WMo3S8 in Pmm2, no. 25 (at 3 GPa) was studied in GFN1-xTB (tight binding), where its volume equals 17 Å³ per atom.